Computed values

1. the gas-phase protolysis Co(CH2CHCH2)(CO)3 + CH3CH(CH3)OH → Co(CH3CH(CH3)O)(CO)3 + CH3CHCH2: PBE0-D3(BJ)//ωB97X-D3(BJ) (remark: the same calculation in ωB97M-V missed its lab check on activation energies) activation enthalpy at 298 K relative to the separated reactants on the triplet surface 98.7 kJ mol⁻¹